DFT results

a-HfO2 slab with 6.7 surface OH per nm², HfCl4 adsorbed on a full inhibitor layer of 1,2-ethanedithiol (bound by ethanedithiol + OH* → C2H5S2* + H2O; 3.3 per nm²), less one molecule per cell,, surface cell area 1.19 nm² by transition-state theory on ωB97M-V//r²SCAN+rVV10 (remark: not checked against measurements; one patch of a glass that a learned potential made; with estimated vibrations) → Arrhenius activation energy Ea,des for desorption of the intact molecule, T = 250 °C 1.56 eV, common logarithm of k_des in s⁻¹ for the molecularly adsorbed species leaving intact at 150 °C -1.0, common logarithm of k_des in s⁻¹ for the molecularly adsorbed species leaving intact at 250 °C 2.6, common logarithm of k_des in s⁻¹ for the molecularly adsorbed species leaving intact at 350 °C 5.0